[r2SCAN+rVV10] YRbSe2 (R-3m): mean Bader charge (Rb) = 0.79 e, mean Bader charge (Y) = 1.98 e, mean Bader charge (Se) = -1.38 e
[r²SCAN] Sn7Ti3O20 (Cmmm): mean Bader charge (Ti) = 2.41 e, mean Bader charge (Sn) = 2.62 e, mean Bader charge (O) = -1.28 e
[r²SCAN] SnCeSr2O6 (P2_1/c): mean Bader charge (Sr) = 1.62 e, mean Bader charge (Ce) = 2.32 e, mean Bader charge (Sn) = 2.53 e, mean Bader charge (O) = -1.35 e
[r2SCAN+rVV10] Bi2Au2Ca3 (Cmmm): mean Bader charge (Ca) = 1.40 e, mean Bader charge (Au) = -0.98 e, mean Bader charge (Bi) = -1.12 e
[r²SCAN] palladium monogermanide (P6_3/mmc): mean Bader charge (Pd) = -0.39 e, mean Bader charge (Ge) = 0.39 e
[r²SCAN] Cu3Pt4Rh (I4/mmm): mean Bader charge (Rh) = 0.17 e, mean Bader charge (Pt) = -0.34 e, mean Bader charge (Cu) = 0.40 e
[r²SCAN] Pd12NiMg3 (P4/mmm): mean Bader charge (Mg) = 1.62 e, mean Bader charge (Ni) = 0.38 e, mean Bader charge (Pd) = -0.44 e
[r2SCAN+U] indium manganite (P2_1/m): mean Bader charge (Mn) = 1.79 e, mean Bader charge (In) = 1.98 e, mean Bader charge (O) = -1.26 e